DFT results

We ran PBEsol on tetragonal Th2N2BrCl in #99 (1 + 1 superlattice) and found that its volume is 19.7 Å³ per atom.